First-principles data

Task: estimate the PBEsol0 result for Bi1 La4 Pt4 Sb3 (P-43m) (remark: doubtful: it includes the strain energy of another functional's geometry).
Answer: energy of mixing from LaPtBi and LaPtSb in the F-43m structure 1.091 meV/atom